DFT results

Formula; Space group; Method; Result
rhombohedral B1 C7 Cs3; R-3m, #166; r2SCAN+rVV10; formation energy per atom -0.11 eV atom⁻¹
Cs2Be17NiHf18Te18; C2; r2SCAN+rVV10; net magnetization 0.00 μB/atom